compound  symmetry  system  theory  mean atomic volume [Å³ per atom]
NaMgSbO4  #82  at p = 20 GPa  optB86b-vdW  11.1
HgPbZn3S3Te2  #8  -  r2SCANh  26.4